crystal & system & functional & length of the In–O bond to the leaving group [Å] & length of the new In-F bond [Å] & angle between the newly bound group and the leaving group at the reaction center [°] \\
\hline
the intermediate in the aqueous cleavage of the In-O bond of InCl2(H2O)-OIn(OH)2(H2O) (a cluster model of In2O3) by HF with H3O⁺ & 3 further explicit waters, etchant at 1 mol/L, its parts already together, a path on which the metal first binds the new group; at this point: with the bond whole and a new group other than water on the metal & B3LYP-D4/C-PCM & 2.167 & 2.121 & 97 \\